formula; case; functional; remark; frozen-atom removal energy (to take neutral H far away with every atom frozen) [eV]
H-terminated Si(100)-(2×1) (one H per dimer atom) after addition of 0.8 HCl per nm²; recoil ejection of H from the surface, H recoil perpendicular to and away from the surface, site 0.49 Å below the outermost atom, 1 H–Si surface bond, cell area 1.18 nm², 0 K; HSE06 on r2SCAN geometries; the same calculation in r2SCAN missed its lab check on differences between elements' cohesive energies; 3.49